- Al2Au (#225), Ag_Al, Δμ_i ≤ 0 and vacancy E_f ≥ 0 as the only bounds on the rich limits, no limits from other compounds: RPBE on r²SCAN geometries (remark: not checked against measurements) solution energy (Au-rich, Ag from bulk Ag) 0.21 eV, solution energy (Al-rich, Ag from bulk Ag) 0.83 eV
- AlSc (#221), Mo_Al, Δμ_i ≤ 0 and vacancy E_f ≥ 0 as the only bounds on the rich limits, no limits from other compounds: optB86b-vdW on r²SCAN geometries (remark: not checked against measurements) solution energy (Sc-rich, Mo from bulk Mo) -0.81 eV, solution energy (Al-rich, Mo from bulk Mo) 0.14 eV
- AlTi (#123), one He atom captured by the Ti monovacancy, He in a Ti vacancy surrounded by 4 Ti and 8 Al, vacancy creation included, He supplied as gas, removed Ti to pure Ti: r2SCAN (remark: not checked against measurements; run without spin, though r2SCAN would give the crystal moments) solution energy (without zero-point energy) 3.18 eV, solution energy (with zero-point energy) 3.25 eV
- an extra Co atom in amorphous SiO2 of low density, charge +2, Fermi level at mid-gap, mean over cells' lowest sites: PBEsol on r²SCAN geometries (remark: not checked against measurements; the glass is a bond-switching model) solution energy (against bulk Co) 5.29 eV, solution energy (against a free Co atom) -0.53 eV
- amorphous MgSiO3, one N2 molecule, at one cell's lowest site, centred 2.3 Å from the nearest atom of the undisturbed glass, closest contact N to Mg 2.39 Å: rev-vdW-DF2 on r²SCAN+rVV10 geometries (remark: not checked against measurements; a learned potential made the glass; bonds of the glass change) solution energy (from the free gas, negative if bound) 0.58 eV
- NbN (#187), Fe_N: RPBE on r²SCAN geometries (remark: not checked against measurements) solution energy (against bulk Fe and N2) 7.57 eV
- amorphous MgAl2O4 with one added La atom, charge state +3, E_F at midgap, averaged over the lowest-energy site of each cell: r2SCAN (remark: not checked against measurements; a learned potential made the glass) solution energy (against bulk La) -3.18 eV, solution energy (against a free La atom) -7.10 eV
- AlV2C (#194), Zn_Al: optB86b-vdW on r²SCAN geometries (remark: not checked against measurements) solution energy (against bulk Zn and bulk Al) 0.50 eV